DFT results

[HSE06 on r2SCAN geometries] amorphous InGaZnO4 cooled from the melt at 270 K/ps, O atom (bonded to 2 In, 1 Ga and 1 Zn at 1.83 to 2.27 Å), quenched sample no. 6, free of defects (remark: such values missed their lab check; a learned potential made the glass): ¹⁷O quadrupolar coupling constant C_Q = -1.58 MHz